First-principles data

1. carbon dioxide (CO2) (Pa-3), 4 GPa: rVV10 electron effective mass m* 0.77 m₀
2. KRhSe2 (R-3m), +2% uniaxial strain along [0001]: MVS electron effective mass m* 0.37 m₀
3. Al4Se3S (P3m1): rev-vdW-DF2 electron effective mass m* 0.69 m₀
4. CdBe4S3Te2 (Imm2), shear strain of +2.25% between the [001] and [100] directions: DFT (PBEsol) electron effective mass m* 0.56 m₀
5. SrSnO3 (Imma), -1% biaxial strain in the (100) plane: LMBJ electron effective mass m* 0.37 m₀
6. Ga2O6BrCl (R3m): DFT (r2SCAN) electron effective mass m* 0.60 m₀
7. aluminum sulfide (Al2S3) (I41md), same cell size and shape as Al2Se3: TASK electron effective mass m* 0.46 m₀
8. brookite titanium dioxide, +1.5% isotropic strain within the (001) plane: GFN1-xTB (tight binding) (remark: doubtful) electron effective mass m* 2.91 m₀ [experiment: unstrained TiO2 (anatase, I41/amd): electron mass = 1 m_e (approximate)]
9. C6H5NO3 (P21/m), 1 GPa: vdW-DF3-opt1 electron effective mass m* 2.23 m₀
10. CaCu2Se2 (P-3m1), same cell size and shape as CaCu2S2: v2-sregTM electron effective mass m* 0.17 m₀
11. RbInI4O12 (C2), -0.5% isotropic strain within the (001) plane: DFT (PBEsol) electron effective mass m* 1.75 m₀
12. Bi2LaGaO6 (R3): DFT (r2SCAN) electron effective mass m* 0.83 m₀
13. Sr2PbB3P3O15 (C2), [100] axis strained uniaxially by +1%: DFT (r2SCAN) (remark: doubtful) electron effective mass m* 2.25 m₀
14. BaHfN2O8 (P-3): hybrid DFT (HSE06) (remark: doubtful) electron effective mass m* 3.08 m₀
15. Ge2SnO4 (C2/m): DFT (r2SCAN) electron effective mass m* 0.46 m₀
16. face-centered cubic argon: DFT (LDA) electron effective mass m* 0.60 m₀ [experiment: electron mass = 0.5 m_e (solid, from Wannier series of Xe impurity, impurity exciton spectra)]
17. Cs3NaTe4 (Immm): AM05 (remark: doubtful: the gap is so narrow that the bands may be inverted) electron effective mass m* 0.27 m₀
18. Pb4SSeTe2 (Fmmm): HLE16 electron effective mass m* 0.23 m₀
19. Si5Ge3Sn2 (Cm): DFT (r2SCAN) electron effective mass m* 0.24 m₀
20. SrPb4Te2Se3 (Cm): DFT (r2SCAN) (remark: doubtful) electron effective mass m* 0.24 m₀
21. C6H4BClF3PO2 (C2/c): rVV10 electron effective mass m* 5.81 m₀
22. krypton (Kr) (Fm-3m), 4.5 GPa: optB86b-vdW electron effective mass m* 0.36 m₀ [experiment: Kr (solid, Fm-3m) at ambient pressure: electron mass = 0.5 m_e (from Wannier series of methyl iodide impurity, impurity absorption spectra)]
23. C2HCl5 (Pnma), 1.5 GPa: r2SCAN+D3(BJ) electron effective mass m* 2.04 m₀
24. MgVO3 (Cmcm): DFT (r2SCAN) electron effective mass m* 2.34 m₀
25. NaAgO2 (Pmmm): HSE12 electron effective mass m* 0.59 m₀
26. C15H15N3O2 (P-1), 2 GPa: HSE06+D3(BJ) electron effective mass m* 2.36 m₀
27. Bi3SbS3 (P21/m), -1% biaxial strain in the (100) plane: DFT (PBEsol) electron effective mass m* 0.25 m₀
28. calcium orthostannate (Ca2SnO4) (Pbam), +1.5% isotropic strain within the (010) plane: PBEsol+D3(BJ) electron effective mass m* 0.36 m₀
29. sodium hexachlorostannate (Na2SnCl6) (Fm-3m): DFT (PBEsol) electron effective mass m* 0.40 m₀
30. WMo2Se6 (P-6m2), -1.5% isotropic strain within the (0001) plane: r2SCAN+D3(BJ) electron effective mass m* 0.54 m₀
31. AsOF (Cc), +3% biaxial strain in the (100) plane: HSE06+D3 electron effective mass m* 0.85 m₀
32. La2SeO5 (Aem2): rVV10 electron effective mass m* 2.50 m₀